platinum trifluoride (R-3c) by optPBE-vdW => density of states within about 0.4 eV of the Fermi level 0.585 states/eV per atom
ordered Ta0.5Nb0.5PtS3Se (Cm) by rev-vdW-DF2 => density of states within about 0.4 eV of the Fermi level 0.426 states/eV per atom
CoCu4 (C2/m) by LDA => density of states within about 0.4 eV of the Fermi level 0.602 states/eV per atom, spin polarisation near the Fermi level -44.05 %, largest spin moment on one atom 1.394 μB
Ru4Zr3Ge (Im-3m) by HSE06 => density of states within about 0.4 eV of the Fermi level 0.120 states/eV per atom, shear modulus (Hill average) 109.3 GPa, Young's modulus (Hill average) 279.7 GPa, highest zone-centre vibration of the computed cell 262.9 cm⁻¹, energy of mixing from RuGe and RuZr in the Pm-3m structure -70.06 meV/atom, Poisson's ratio (Hill average) 0.279
tetragonal germanium monophosphide by r²SCAN => density of states within about 0.4 eV of the Fermi level 0.195 states/eV per atom
YNi2GeAs (Fmm2) by PBEsol => density of states within about 0.4 eV of the Fermi level 0.529 states/eV per atom
Mg3Sc6HfTi2 (Cmmm) by PBEsol (remark: doubtful: it relaxed to a cell whose proportions differ from the given one's by over 8%) => density of states within about 0.4 eV of the Fermi level 1.128 states/eV per atom, shear modulus (Hill average) 33.70 GPa, Young's modulus (Hill average) 85.43 GPa, highest zone-centre vibration of the computed cell 248.4 cm⁻¹, energy of mixing from MgSc2Hf and MgSc2Ti in the P4/mmm structure 5.157 meV/atom, Poisson's ratio (Hill average) 0.267
ordered Hf0.5Zr0.5B2 (Pmmm), 1/1 superlattice by MS2 => density of states within about 0.4 eV of the Fermi level 0.098 states/eV per atom
HfV2Rh9 (P-3m1), -0.8% equibiaxial strain in (0001) by vdW-DF => density of states within about 0.4 eV of the Fermi level 0.733 states/eV per atom
NiAuSn2 (P-3m1) by LDA => density of states within about 0.4 eV of the Fermi level 0.431 states/eV per atom
Al3N2P (P3m1) by r²SCAN => density of states within about 0.4 eV of the Fermi level 0.035 states/eV per atom
Sc6NiRu2Ir3 (C2/m) by r2SCAN+rVV10 => density of states within about 0.4 eV of the Fermi level 0.321 states/eV per atom, energy of mixing from Sc2RuIr and Sc2NiIr in the P4/mmm structure -22.78 meV/atom
Sr2Fe2MnCoSi4 (C222) by PBEsol+SOC => density of states within about 0.4 eV of the Fermi level 0.830 states/eV per atom, largest spin moment on one atom 1.593 μB, largest orbital moment on one atom, in size 0.014 μB
ordered Ta0.5Nb0.5PtAu4 (C2/m), same cell size and shape as TaNbPt2Pd8 by r2SCAN+SOC => density of states within about 0.4 eV of the Fermi level 0.595 states/eV per atom
ordered Ba2Zn0.5Cd0.5 (Cmmm) by r²SCAN => density of states within about 0.4 eV of the Fermi level 0.957 states/eV per atom
Mg3Cu3S4Te2 (P3m1), at 1 GPa by HSE06 => density of states within about 0.4 eV of the Fermi level 0.437 states/eV per atom
CdNSe3 (R-3) by vdW-DF-cx => density of states within about 0.4 eV of the Fermi level 0.196 states/eV per atom
Y2ScRh3Ni3In3 (Imm2) by SG4 => density of states within about 0.4 eV of the Fermi level 0.659 states/eV per atom, energy of mixing from ScRhNiIn and YRhNiIn in the F-43m structure 1.219 meV/atom
ZrTa2Pd3Zn6 (Imm2) by vdW-DF-cx => density of states within about 0.4 eV of the Fermi level 0.323 states/eV per atom
Ti3TaMoAl (I4/mmm) by HSE06 => density of states within about 0.4 eV of the Fermi level 0.951 states/eV per atom
LaCuAlGa2 (Fmm2) by HSE06 => density of states within about 0.4 eV of the Fermi level 0.269 states/eV per atom, highest zone-centre vibration of the computed cell 313.0 cm⁻¹, energy of mixing from LaCuGa3 and LaCuAl3 in the I4mm structure 23.31 meV/atom
Sn7Ge4Si (P3m1), +2.4% biaxial strain in the (0001) plane by PBEsol => density of states within about 0.4 eV of the Fermi level 0.139 states/eV per atom, energy relative to the unstrained cell 10.21 meV/atom, mean in-plane stress, positive in tension 2.257 GPa
CaPd3Au2 (Cmmm) by optB86b-vdW => density of states within about 0.4 eV of the Fermi level 0.571 states/eV per atom
NiAuCu2Sn8 (I4/mmm) by r²SCAN => density of states within about 0.4 eV of the Fermi level 0.412 states/eV per atom